{"formula": "GeSnSi4N8", "sg": "P1, No. 1", "case": "uniaxially strained by +1.2% along [100]", "xc": "vdW-DF-C09", "calculated smallest valence-to-conduction band gap at the same k-point [eV]": 3.051}